Calculated properties

| compound | space group | case | functional | remark | change in rigid work of separation per V atom relative to the pure crystal [eV] | maximum traction under rigid separation [GPa] | relative shift of the maximum traction from the pure-crystal value [%] |
|---|---|---|---|---|---|---|---|
| TaN | P-6m2 | brittle cleavage along a (10-10) sheet of V solutes occupying Ta lattice sites, WC-type structure, 2.95 V per nm² or 1 per 4 primitive cells of the plane, neutral cell, cut between atomic planes 1.70 Å apart, with N outermost on one side and Ta on the other | r²SCAN | not checked against measurements; r2SCAN probably overstates the clean faces' magnetism | -0.89 | 58.9 | -6.4 |